Computed values

At the PET-OMAD-S (machine-learned potential) level, ordered GeSe0.25Te0.75 in Cm shows a bulk modulus of 41 GPa.
According to PET-MAD-S 1.6 (machine-learned potential), InGa4AlSb6 in Pmm2 has a bulk modulus of 47 GPa.
According to PET-OMat-S (machine-learned potential), ordered Sr0.25Ca0.75Au in P3m1 has a bulk modulus of 29 GPa.
At the SevenNet-0 (machine-learned potential) level, Lu3TiO in Pm-3m shows a bulk modulus of 77 GPa.
At the MACE-MPA-0 (machine-learned potential) level, Ta2Cr2AlC3 in P63/mmc shows a bulk modulus of 213 GPa.
At the PBEsol level, Ti2Au2AlGa in P-4m2 shows a bulk modulus of 131 GPa.
According to PBEsol, NiTeO in P4/nmm has a bulk modulus of 98 GPa.
According to PBEsol, Sc4Sb2PS in P4/mmm has a bulk modulus of 85 GPa.
At the PET-OMat-S (machine-learned potential) level, Ag7Co3 in C2/m shows a bulk modulus of 102 GPa.
According to r²SCAN, BaO6Br2 in C2/c has a bulk modulus of 22 GPa.
At the r²SCAN level, InSiO3 in P-31m (on the lattice of InGeO3) shows a bulk modulus of 90 GPa.
According to LDA, face-centered cubic Pt has a bulk modulus of 301 GPa. When it is measured, the bulk modulus is 279 GPa.
According to PET-OMat-S (machine-learned potential), Pd2NiSn in P4/mmm has a bulk modulus of 150 GPa.
According to PBEsol, Ru8Ni in I4/mmm has a bulk modulus of 326 GPa.
At the PBEsol level, Mn4CuTe8 in F-43m shows a bulk modulus of 39 GPa.
At the PET-OMat-S+D3(BJ) (machine-learned potential) level, Na2LiAg3C6 in R32 shows a bulk modulus of 30 GPa.
According to r²SCAN, Zr3ZnP in Cmcm (remark: doubtful: it relaxed to a cell whose proportions differ from the given one's by over 8%) has a bulk modulus of 112 GPa.
At the r²SCAN level, SrTlO3 in Pm-3m (on the lattice of BaTlO3) shows a bulk modulus of 93 GPa.
At the PBEsol level, Sr2AsBr in R-3m shows a bulk modulus of 30 GPa.
According to PBEsol, Ag9Zn in Pmmm has a bulk modulus of 118 GPa.
According to PET-OMat-S (machine-learned potential), La2PdNiBi2 in P-6m2 has a bulk modulus of 69 GPa.
At the vdW-DF-cx level, Zn4C in Pm-3m shows a bulk modulus of 106 GPa.
According to PET-OMAD-S (machine-learned potential), CuHSe in Ama2 has a bulk modulus of 47 GPa.
At the PBEsol level, RbNbCl6 in C2/m (remark: doubtful: it relaxed to a cell whose proportions differ from the given one's by over 8%) shows a bulk modulus of 12 GPa.
According to Stillinger-Weber (force field), Cd5HgS5Se in Cm has a bulk modulus of 61 GPa.
At the PBEsol level, TiV5 in Cmmm shows a bulk modulus of 176 GPa.
According to r²SCAN, Cd4S2SeTe in P3m1 has a bulk modulus of 52 GPa.
According to SevenNet-l3i5 (machine-learned potential), Ti4Co2AgIn4 in P2/m has a bulk modulus of 91 GPa.
At the r²SCAN level, Sr2PtNi3 in R-3m shows a bulk modulus of 97 GPa.
At the PET-OMat-S (machine-learned potential) level, CeSb5 in C2/m shows a bulk modulus of 50 GPa.
At the MACE-MPA-0 (machine-learned potential) level, V2CrCo9 in P4/mmm shows a bulk modulus of 217 GPa.
At the MACE-MPA-0 (machine-learned potential) level, Zn2SnAs3 in Cc shows a bulk modulus of 53 GPa.